Calculated properties

When the tetragonal Pd$_{7}$Ni$_{2}$Sb (101) surface in P4/nmm is calculated with DFT-r2SCAN, the surface energy σ is 1.6 J/m^2.

When orthorhombic GaCoGe$_{2}$ in Cmcm is calculated with DFT-r2SCAN, the cell volume per atom is 16 Å3/atom.

When monoclinic AlAg$_{2}$BO$_{4}$ in Pc is calculated with DFT-r2SCAN, the net magnetic moment μ is 0.0 μ_B/atom.

We ran DFT-r2SCAN on tetragonal AlBaNaTeO$_{6}$ in P4/nmm and found that its cell volume per atom is 12 Å3/atom.